{"formula": "clean (0001) surface of ruthenium", "case": "reaction Hf(NMe2)4 → C8H23HfN4* + H* (by C-H scission; Hf(NMe2)4 = tetrakis(dimethylamido)hafnium) at a full inhibitor layer of diethyl disulfide (bound by Et2S2 → 2 C2H5S*; 2.5 per nm²), less one molecule per cell,, in-plane cell area 1.57 nm², pressure of the gas 10 Pa", "xc": "transition-state theory on r2SCAN+rVV10", "remark": "not checked against measurements; an unconfirmed saddle; no path to this product was searched; with estimated vibrations", "base-10 logarithm of the reverse rate coefficient in s⁻¹ at 250 °C": 0.5}
{"formula": "bare C54-TiSi2(001)", "case": "reaction Ru(EtCp)(dmpd) → C14H19Ru* + H* (by C-H scission; Ru(EtCp)(dmpd) = (2,4-dimethylpentadienyl)(ethylcyclopentadienyl)ruthenium), 1.57 nm² cell, gas at 10 Pa", "xc": "transition-state theory on r2SCAN+rVV10", "remark": "this method missed its lab check on sticking probabilities; a higher saddle may lie on the way; other bonds change too; the slab has a lower form; with estimated vibrations", "base-10 logarithm of the reverse rate coefficient in s⁻¹ at 250 °C": -2.3}